First-principles data

gaseous AlBr2(OMe2), name: dibromo(dimethyl ether)aluminium by ωB97M-V//ωB97X-D3(BJ) (remark: not checked against measurements) → adiabatic ionization energy 5.72 eV
gaseous CF3OCHF2, name: difluoromethyl trifluoromethyl ether by CCSD(T)//ωB97X-D3(BJ) (remark: the ion is at best metastable) → adiabatic ionization energy 12.79 eV
gaseous HCl, name: hydrogen chloride by CCSD(T)//ωB97X-D3(BJ) (remark: not checked against measurements) → adiabatic ionization energy 12.65 eV
gaseous SiHClBr, name: bromochlorosilyl radical by B2GP-PLYP-D3(BJ)//ωB97X-D3(BJ) → adiabatic ionization energy 7.67 eV
gaseous Ga(iBu), name: isobutylgallium by ωB97M-V//ωB97X-D3(BJ) (remark: not checked against measurements) → adiabatic ionization energy 7.18 eV
gaseous BMe2(NEtMe), name: (ethylmethylamino)dimethylborane by ωB97M-V//ωB97X-D3(BJ) (remark: not checked against measurements) → adiabatic ionization energy 8.29 eV
gaseous NiI2, name: nickel diiodide by PBE0-D3(BJ)//ωB97X-D3(BJ) (remark: not checked against measurements; the ion may have a lower form) → adiabatic ionization energy (AIE) including structural rearrangement of the cation 9.60 eV
gaseous RuBr3, name: ruthenium tribromide by r2SCAN-D4//ωB97X-D3(BJ) (remark: not checked against measurements; a ground state's spin is unsure) → adiabatic ionization energy 8.86 eV